DFT results

PBE+D3(BJ) run on Si3CO8 (C2), neutral O vacancy defect (site 2 of 4), 24-atom supercell, elemental reference states (remark: doubtful: it includes the strain energy of another functional's geometry) finished: formation energy = 4.5 eV
DFT-r2SCAN run on Cd3SSeTe (P3m1), substitutional Br on the S site (site 2 of 2), substituted fraction x = 1/6 finished: lattice constant a = 4.430 Å, lattice constant c = 21.54 Å, mean distance from the doped site to its 4 nearest neighbours = 2.955 Å, change in volume per atom = 2.627 %
r²SCAN0 run on TaAsO5 (P4/nmm) finished: calculated widest gap near the Fermi level = 6.201 eV, calculated gap between filled and empty levels = 6.201 eV
PBE+D3(BJ) run on ordered WS1.5Se0.5 (Cm), sheet, 2-layer slab (remark: doubtful) finished: electron affinity = 3.5 eV
DFT (LDA) run on Nb3Te4 (P63/m) (remark: doubtful: it includes the strain energy of another functional's geometry) finished: formation energy = -0.5 eV per atom
PBE+D3(BJ) run on HfZrS2Te2 (Pm) finished: lattice constant a = 6.227 Å, lattice constant b = 3.743 Å, lattice constant c = 6.492 Å, density = 6.465 g/cm³, mean distance to the nearest neighbour = 2.647 Å, β of the conventional cell = 90.05 °
rev-vdW-DF2 run on NbBiCl (P3m1) finished: volume = 23 Å³ per atom
DFT-PBE run on Mg14ZnGa (Amm2), substitutional Cu on the Mg site (site 7 of 7), substituted fraction x = 1/28 finished: density of states within about 0.4 eV of the Fermi level = 0.393 states/eV per atom
optB88-vdW run on Sn2Ge2TeS5 (P21) (remark: doubtful: it includes the strain energy of another functional's geometry) finished: formation energy = -0.4 eV per atom
LAK run on ScInAl4N6 (Cm), substitutional Pb on the Al site (site 2 of 2), substituted fraction x = 1/12 finished: net spin moment of the cell = 1 μB, largest spin moment on one atom = 0.164 μB
DFT-PBEsol run on TiNbRu2 (Fm-3m) finished: lattice constant a = 6.188 Å, density = 9.614 g/cm³, mean distance to the nearest neighbour = 2.679 Å, shortest distance between two atoms = 2.679 Å
DFT-PBE run on CaMg7Si4 (P-43m), substitutional Bi on the Mg site (site 1 of 3), substituted fraction x = 1/14 finished: lattice constant a = 6.520 Å, mean distance from the doped site to its 4 nearest neighbours = 2.878 Å, change in volume per atom = 2.514 %
HSE06@PBE run on CsICl2 (R-3m), (11-20) surface, 15.0 Å film finished: ionization potential = 6.4 eV
DFT-PBE run on GeSi5N8 (Pm), S substituting for N (site 3 of 8), 1 in 16 finished: lattice constant a = 7.888 Å, lattice constant b = 3.001 Å, lattice constant c = 7.827 Å, mean distance from the doped site to its 3 nearest neighbours = 2.179 Å, change in volume per atom = 4.913 %
DFT-PBEsol run on TiVSi4 (Amm2) finished: volume = 13 Å³ per atom
r²SCAN+D3(BJ) run on Ga4TeSe3 (Cm), sheet, 2 layers finished: electron affinity = 3.7 eV